crystal, symmetry, method, E_form [eV atom⁻¹]
Ni2ZrGeN4, "Cm, No. 8", optB88-vdW, -0.1
Sn3Ge3N8, R-3m, PET-OMAD-S (machine-learned potential), 0.0
CoSBr, Pmmn, rVV10, -0.6
EuLu2O4, "Pnma, No. 62", PBE+U, -3.8